BLYP gives Cd on the Cu site (Cd_Cu) in CuPt4 in C2/m, #12 (substitution level 1/6) (remark: doubtful: the average over energy may be far from the value at the Fermi level itself, and can even change the other way) a density of states within about 0.4 eV of the Fermi level of 1.084 states/eV per atom.